First-principles data

compound	space group	case	functional	remark	result
HfSn4S9Se	Cm	sheet, 1 layer	SG4	-	ionization potential 6.1 eV
potassium hexafluoronickelate(IV)	Fm-3m, #225	(110) slab, 11.4 Å film	HSE06	-	γ_surf 0.2 J/m^2
AgTeF6	P-31c, #163	substitutional bismuth on the tellurium site, 1 in 4	PBEsol	-	cell length a 5.710 Å; c lattice constant 10.45 Å; ⟨d_NN⟩ (dopant site, 6-fold coordination) 2.102 Å; atomic volume change ΔΩ/Ω_0 -0.904 %
RuNi2Cu2	R-3m, #166	(10-11) slab, 8.8 Å film	PBEsol	-	E_vac − E_F 4.8 eV
LiLa2O3H	Immm, #71	(010) slab, 9.3 Å film	PBEsol	-	γ_surf 1.1 J/m^2
HfZrSn2S8	C2/m, #12	neutral antisite hafnium on the tin sublattice, 24-atom cell	r2SCAN	-	mean outward relaxation of the nearest neighbours around the defect -0.023 Å; largest host-atom relaxation distance 0.075 Å
Bi3SbSTe5	Cm, #8	neutral tellurium vacancy defect (site 1 of 5), 30-atom cell, from the pure elements	rVV10	-	formation energy 1.6 eV
La6PSb5	C2/m, #12	(010) slab, 20.3 Å film	HSEsol	-	mean density of states in a window of roughly ±0.2 eV centred on E_F 0.161 states/eV per atom
ordered PbSe0.75Te0.25	Imm2, #44	-	r2SCAN	-	formation energy -0.6 eV per atom
Ti5GaSb2	I4/mcm	(101) surface, 4.6 Å film	PBEsol	-	theoretical energy gap 0.0 eV
Hf5CN4	C2/m, #12	(100) slab, 4.6 Å film	r2SCAN+SOC	doubtful: it includes the strain energy of another functional's geometry	γ_surf 2.7 J/m^2
PdSnS	Pca21	neutral S-on-Pd antisite, 24-atom cell, from the pure elements	PBEsol	-	formation energy 1.3 eV
Nb5Pd4As4	-	(110) film, about 7 Å thick, with Pt for the outermost Pd	PBEsol	-	theoretical energy gap 0.0 eV
VCrGe2O8	Imm2, #44	-	TM	-	magnetic moment 0.2 μ_B/atom
ordered Sc0.875In0.125N	P4/mmm, #123	-	HSE06	-	formation energy -1.8 eV per atom
Ni6SnSe2	I4mm, #107	(100) slab, 5.5 Å film	r2SCAN	-	E_vac − E_F 4.7 eV
V2Pd3	I4/mmm, #139	(110) slab, 7.6 Å film	r2SCAN+D3(BJ)-ATM	doubtful: the run may have ended in a false, metastable or unconverged electronic or spin state	magnetic moment 0.9 μ_B/atom
Zr2MoFe3	R-3m, #166	substitutional yttrium on the zirconium site, 1 in 12	HSE06	-	mean density of states in a window of roughly ±0.4 eV centred on E_F 0.524 states/eV per atom; spin polarization ratio near the Fermi energy 0.94 %; net spin magnetisation per cell 0.197 μB; maximum atom-resolved spin moment 2.979 μB
YAg8	I4/mmm, #139	(110) slab, 12.4 Å film	r2SCAN+SOC	-	mean density of states in a window of roughly ±0.2 eV centred on E_F 0.434 states/eV per atom
Ti5NbAl2C4	P3m1	neutral Al-on-Ti antisite (site 3 of 5), 48-atom cell	r2SCAN	-	mean outward relaxation of the nearest neighbours around the defect 0.019 Å; largest host-atom relaxation distance 0.019 Å
Fe3Co2Ni	P3m1	-	HSE06	not the ground state	theoretical energy gap 0.0 eV
CsKPdH6	F-43m	-	PET-MAD-S 1.6 (machine-learned potential)	-	formation energy -0.2 eV per atom
AgIn4	I4/m	-	r2SCAN+SOC	-	formation energy 0.0 eV per atom
La2Rh4AlGe3	P-4m2	neutral Al-on-La antisite, 40-atom cell, from the pure elements	vdW-DF3-opt1	doubtful: it includes the strain energy of another functional's geometry	formation energy 3.0 eV